At the HSE level, Si on Hf's site next to Sr on Hf's site in HfZrO4 (space group Pc) (polar orthorhombic phase, Hf and Zr in alternate (001) planes, charge -1, spin 1/2, about C1 symmetry, nucleus: O with 1 O at 2.07 Å, 1 Hf at 2.14 Å and 2 Zr at 2.15 to 2.27 Å, with the most spin) (remark: this charge is never the stable one) shows an oxygen-17 hyperfine interaction tensor eigenvalue closest to zero of 14.6 MHz, an intermediate-magnitude principal value of the ¹⁷O hyperfine tensor of 15.5 MHz, a ¹⁷O HFC principal value Aii (greatest in magnitude) of -272 MHz and a core contribution to the ¹⁷O Fermi contact term of 82.1 MHz.

At the r²SCAN level, a Ga atom (bonded to 4 O; 2.66 Å from the defect) at an O vacancy holding two H (charge 0; as two H on metals; the missing O was bonded to 3 Ga; nearest metals Ga at 1.9 Å, Ga at 2.2 Å, Ga at 2.6 Å, Ga at 2.7 Å and Ga at 2.9 Å) in Ga2O3 in the amorphous phase (remark: not checked against measurements; a learned potential made the glass; with the core hole its sign may differ) shows an initial-state gallium 1s core-electron binding energy minus its mean value in the film without defects of 0.43 eV and a defect-induced initial-state shift in the Ga 1s binding energy of the same atom of 0.22 eV.

According to rev-vdW-DF2, an ordered monolayer of the phosphonic acid C8H19O3P (R-PO(OH)2 → RPO3H* + H*, R = octyl, H* on a surface anion) on bare MgO(100) (remark: this kind of calculation missed its lab check; at one density or more, protons moved, so the layer isn't quite the equation's product; at one density or more, the molecules pull a cation off the surface, and may etch it) has a coverage Γ of lowest E per molecule (tested at 3.25, 3.79 and 4.55) of 4.55 molecules/nm².

According to PBEsol (partly with r²SCAN force constants) + T-matrix, the F_O defect in m-hafnium oxide (threefold O site, charge -1) (remark: not checked against measurements; the defect's scattering is probably a little low; a charged defect's resonance can depend on the cell's size; the change in the bonds probably reaches beyond the atoms calculated; the host's anharmonic force constants fit less well than usual; sensitive to a small gap between the defect's levels) has a f_res,min from the phonon scattering phase shifts, sharp or broad resonance of 6.5 THz.

According to binary-encounter-Bethe (BEB) theory on Hartree-Fock orbitals with an ωB97M-V threshold, gaseous Te(OH)(OMe) (name: hydroxo(methoxo)tellurium) (remark: this method missed its lab check) has a peak electron-impact TICS of 10.5 Å².

At the HISS + transition-state theory with a kT/h prefactor level, O-vacancy defect near the interface of an amorphous La2O3 film on amorphous HfO2 (0.5 Å into the amorphous La2O3 from interface 1, total charge +2, reaction: among the atoms of H in the O vacancy + H on a nearby anion, a step that breaks La-O, La-O, La-O, La-O, La-H, Hf-O, Hf-H and O-H and forms La-H, La-O, La-O, La-O, La-H, La-H, O-H, Hf-O and Hf-H) (remark: one path at one site in one model; a more direct path may be much lower; may include a change elsewhere in the stack; the reactants have a lower arrangement; not checked against measurements) shows a log10 of the ZPE-corrected forward rate constant in s⁻¹ at 125 °C of 0.0 and a log10 of the ZPE-corrected forward rate constant in s⁻¹ at 400 °C of 5.5.

At the r²SCAN level, an O atom (bonded to 3 In; 3.98 Å from the defect) at interstitial H (charge +1; as a hydroxyl; nearest metals In at 2.5 Å, In at 2.5 Å, Ga at 2.5 Å, Ga at 2.5 Å and In at 2.9 Å) in a-InGaZnO (In:Ga:Zn = 2:1:1) (remark: not checked against measurements; a learned potential made the glass; without the cell's charged background, about 0.2 eV higher per unit of positive charge; with the core hole its sign may differ) shows an initial-state oxygen 1s core-electron binding energy minus its mean value in the film without defects of -0.05 eV and a defect-induced initial-state shift in the O 1s binding energy of the same atom of 0.05 eV.

According to r²SCAN molecular dynamics, the recoil ejection of Ge from the surface of bare Ge(100), with buckled dimers (p(2×2)) (kick 50° from the outward normal at a random open azimuth to the Ge atom, which has 3 Ge-Ge bonds to the surface and is outermost, 1.28 nm² cell at 0 K, one trajectory after a recoil of 11.08 eV) has an atomic-sphere-projected spin magnetic moment of the germanium at 14.84 fs into the trajectory of 0.00 μB, an atomic-sphere-projected spin magnetic moment of the germanium at 31.52 fs into the trajectory of 0.33 μB, an atomic-sphere-projected spin magnetic moment of the germanium at 52.01 fs into the trajectory of 0.60 μB, an atomic-sphere-projected spin magnetic moment of the germanium at 73.75 fs into the trajectory of 0.68 μB, an atomic-sphere-projected spin magnetic moment of the germanium at 100.67 fs into the trajectory of 0.70 μB and an atomic-sphere-projected spin magnetic moment of the germanium at 127.54 fs into the trajectory of 0.68 μB.

At the r²SCAN+rVV10//rev-vdW-DF2 level, N2H4* → 2 NH2* on N(CH3)2-precovered Mo(110) (2.7 N(CH3)2/nm²) (1.12 nm² cell) (remark: not checked against measurements) shows a reaction energy at infinite separation of the adsorbed species of -3.13 eV.

At the LAK on r²SCAN geometries level, an In atom (bonded to 6 O; 2.71 Å from the defect) at interstitial H (charge -1; as a hydroxyl; nearest metals Ga at 2.5 Å, In at 2.7 Å, Ga at 2.8 Å, Ga at 3.0 Å and In at 3.1 Å) in amorphous In-Ga mixed oxide with a molar In-to-Ga ratio of 1:2 (remark: such values missed their lab check, which had only other elements; a learned potential made the glass; metals trap two of the electrons, and in HSE06 such forms are almost never as stable as charge +1) shows a ¹¹⁵In C_Q of -110 MHz.

At the HSE06 on r²SCAN geometries level, a Zn atom (bonded to 5 O; to 4 O without the defect; 3.97 Å from the defect) at an O vacancy (charge +2; the missing O was bonded to 2 In and 2 Zn; nearest metals Zn at 2.3 Å, Zn at 2.4 Å, In at 2.4 Å, In at 2.7 Å and Zn at 2.9 Å) in amorphous In-Zn mixed oxide with a molar In-to-Zn ratio of 1:5 (remark: such values missed their lab check; a learned potential made the glass) shows a ⁶⁷Zn quadrupolar coupling constant C_Q of 30.4 MHz.

At the HSE level, the Ag_Al defect in α-alumina (charge -1, spin 1/2, about C1 symmetry, nucleus: O with 3 Al at 1.77 to 1.89 Å and 1 Ag at 2.10 Å, 2.1 Å from the atom with the most spin) shows a ¹⁷O Fermi contact term of -7.52 MHz, an A_dip(¹⁷O) (A∥ = A_iso + 2A_dip) of -5.30 MHz, an oxygen-17 quadrupole coupling constant (QCC) of 2.07 MHz, a quadrupole asymmetry parameter of 0.65, a N↑ − N↓ in the atom's Voronoi cell of 0.025 electrons and an atomic s spin population ρs (PAW sphere) of 0.001 electrons.

At the PBEsol + non-self-consistent spin-orbit coupling on rescaled r²SCAN geometries level, a free-standing 0.48 nm diameter [110] nanowire of Mo2N (space group I41/amd) (9 atoms per repeat, as Mo6N3, 300 K, current along the wire) (remark: not checked against measurements; partly reconstructed from the ideal cut; functionals differ widely on its moments) shows a ballistic Landauer conductance at μ − EF = -0.2 eV of 1.74 G₀, a ballistic Landauer conductance at μ − EF = -0.1 eV of 1.37 G₀, a ballistic Landauer conductance at μ − EF = +0.1 eV of 0.843 G₀ and a ballistic Landauer conductance at μ − EF = +0.2 eV of 0.142 G₀.

At the PBEsol on HSE06 geometries level, O on N's site next to a vacancy of B in BN (space group F-43m) (charge -1, spin 1/2, about Cs symmetry, nucleus: N with 4 B at 1.56 to 1.59 Å, 2.44 Å from the atom with the most spin, mean of 2 alike) shows an isotropic hyperfine parameter A_iso of ¹⁴N of 5.60 MHz, a ¹⁴N dipolar HFCC A_dip (A∥ = A_iso + 2A_dip) of 2.08 MHz, a ¹⁴N NQCC of 0.06 MHz and a N↑ − N↓ in the atom's Voronoi cell of 0.033 electrons.

At the r²SCAN ΔSCF on r²SCAN+rVV10 geometries level, a Cl atom (in Cl2MoO2; bonded to Mo; one of 2 alike) of reacted MoO2Cl2 (turned into Cl3MoO2 (with Cl from the slab, on Si)) on Cl/Si0.5Ge0.5(100)-(2×1) with two Cl per dimer, one on each atom (coverage 0.82 per nm²) (remark: not checked against measurements; one random arrangement of the alloy; other products may be lower; less sure, as electrons probably drifted into a level that the hole pulls down) shows a Cl 2p3/2 XPS chemical shift referenced to the Cl atom bonded to Mo in the free MoO2Cl2 molecule of -2.77 eV and a final-state contribution to the Cl 2p3/2 core-level shift relative to Cl bonded to Mo in gas-phase MoO2Cl2 of -2.35 eV.

At the RPBE//r²SCAN+rVV10 level, initially bare tetragonal SrTiO3(001), SrO-ended, after replacing 0.8 O per nm² by S (1.21 nm² cell) shows a vacuum potential energy step change from the unmodified surface, relative to the deep-slab potential of 0.69 eV.

According to G0W0@ωB97X-D3(BJ)//ωB97X-D3(BJ), gaseous GeMeCl (name: chloro(methyl)germanium) (remark: not checked against measurements) has an IE of occupied level 6, numbered from the top with degenerate levels merged of 22.6 eV and an IE of occupied level 7, numbered from the top with degenerate levels merged of 24.6 eV.

At the DD-PBE0 on HSE06 geometries level, the Ni_Sn defect in rutile tin dioxide (charge -1, spin 3/2, about D2h symmetry, nucleus: O with 3 Sn at 2.06 to 2.07 Å, 4.65 Å from the atom with the most spin, mean of 2 alike) (remark: the ground state is unsure) shows a ¹⁷O Fermi contact term of -1.97 MHz, an A_dip(¹⁷O) (A∥ = A_iso + 2A_dip) of -0.55 MHz, an oxygen-17 quadrupole coupling constant (QCC) of 6.65 MHz and a N↑ − N↓ in the atom's Voronoi cell of 0.008 electrons.

According to r²SCAN, the Co_Hf defect in hafnium silicate (space group I41/amd) (net spin 5 μB at charge 0 and 4 μB at charge -1) has a generalized coordinate change ΔQ, charge states 0/-1 of 2.32 amu^½ Å and a max. atomic displacement, 0/-1 of 0.22 angstrom.

At the r²SCAN level, wurtzite-type GaN with beryllium substituted on 25% and hafnium on 25% of the cation sites (stress-free, one quasi-random Ga24Be12Hf12N48 cell, lowest unconstrained path found for polarization reversal in 48 formula units) (remark: not checked against measurements) shows a polarisation switching barrier of 61.1 meV per formula unit.

According to PBE0-D3(BJ)/SMD//B3LYP-D4, the combined attack of HF and H3O⁺ in water that cleaves the Mo–N bond of the oxidized molybdenum nitride surface model MoO2(OH)-NHMoO2OH (3 further explicit waters, etchant at 1 mol/L, its parts already together, a path on which the metal first binds the new group) (remark: this method missed its lab check; the metal has fewer neighbors than in many solids, so may react far more easily than its film; the metal may hold too few waters; ωB97M-V's barriers on metals are below measured ones; forms with a further bridge, which can be much lower, were left out) has an overall free-energy barrier ΔG‡ (25 °C, largest climb from the reactants or any earlier minimum) of 28.8 kJ mol⁻¹ and a log10 of the pseudo-first-order Eyring rate constant per bond in s⁻¹ at 25 °C and 1 mol/L preassociated etchant of 7.8.

According to LC-ωPBE-D3(BJ)/SMD//B3LYP-D4, the rupture of the Si–N linkage upon H2PO4⁻ attack on Si(NHSiH3)(OH)2–NHSiH3 (a molecular model of silicon nitride) in aqueous media (3 further explicit waters, etchant at 1 mol/L, associative path) (remark: this method missed its lab check) has a ΔGRC relative to isolated reactants (T = 25 °C) of 6.3 kJ mol⁻¹, a ΔG of TS1 for Si-O bond formation at 25 °C with respect to the separate reactants of 53.5 kJ mol⁻¹, a free energy of the adduct intermediate relative to the isolated reactants at 25 °C of -3.3 kJ mol⁻¹, a Gibbs energy of the Si–N cleavage transition state (TS2) at 25 °C measured from the reactants at infinite separation of 5.2 kJ mol⁻¹ and a Gibbs free energy of the product complex relative to the separated reactants at 25 °C of -32.6 kJ mol⁻¹.

At the HSE06 ΔSCF on r²SCAN+rVV10 geometries level, a surface O atom (bonded to H and Si, and to Fe of the adsorbate; level with the adsorbate-free surface's top heavy atom) beside the adsorbed product of the step O-Fe(C5H5)* + HCOOH → O-Fe(O2CH)* + CpH (earlier: FeCp2 binds at O-H and loses Cp as CpH) on (101) face of alpha-cristobalite SiO2 carrying 4.9 hydroxyls per square nanometre as single silanols (coverage 0.61 per nm²) (remark: its lab check passed, but had no case like this; the product may have lower forms; less sure, as electrons probably drifted into a level that the hole pulls down) shows an O 1s BE (vs. E_vac of the adsorbate-free surface, one-point calibration to experiment) of 539.57 eV and an O 1s BE shift from the substrate signal of 1.62 eV.

According to DD-PBE0, amorphous indium gallium zinc oxide (In:Ga:Zn = 2:1:2 in atomic ratio) with interstitial chlorine (at a site where it rests at charge -1 as a chloride ion, with Cl bonded to Zn at 2.36 Å, Zn at 2.46 Å, In at 2.64 Å, Fermi level at the conduction band minimum, against ½Cl2) (remark: a learned potential made the glass; not checked against measurements; one site in one model) has an energy required to form the defect in charge state -1 of -0.63 eV.